Calculated properties

SnMgCa [Pnma, #62] was studied in r2SCAN meta-GGA (remark: may be too low, without LO-TO splitting), where its highest phonon frequency ω$_{max}$ equals 259 cm^-1.
Within r2SCAN meta-GGA, NaP$_4$N$_7$ [C2/c, #15] is found to have a highest phonon frequency ω$_{max}$ of 1427 cm^-1, a frequency of the highest longitudinal optical (LO) mode at the Γ point of 1427 cm^-1, an average phonon frequency of 600 cm^-1, a Debye temperature from the mean lattice vibrational frequency of 1151 K, a maximum phonon gap of 87 cm^-1 and a ZPVE of 111.6 meV per atom.